First-principles data

crystal & system & method & Sn(5p) character of the attached electron's orbital after anion fragmentation [%] & excess-electron orbital RMS radius, dissociated anion [Å] \\
\hline
gaseous SnH2(CO) & name: carbonyldihydridotin & ωB97M-V//ωB97X-D3(BJ) & 100 & 2.2 \\